First-principles data

vdW-DF3-opt2 gives CO2 (carbon dioxide) (space group Pbcn, No. 60) (P = 4 GPa) a lowest zone-centre optic mode frequency (negative when imaginary) of -42.03 cm⁻¹.
r2SCAN meta-GGA predicts that Y2AuCd (space group Fm-3m, No. 225) has a lowest zone-centre optic mode frequency (negative when imaginary) of 43.43 cm⁻¹.